When orthorhombic SnCa2 is calculated with r²SCAN, the net magnetization is 0.00 Bohr magnetons per atom.